MACE-MPA-0 (machine-learned potential) gives BaPbCa2SbBiS (space group I4mm, tetragonal) (remark: doubtful: the cell and its end members may not have kept one structure) a ΔE_mix vs. I4mm Ba2Ca2SbBiS and I4mm Pb2Ca2SbBiS of -12.27 meV atom⁻¹.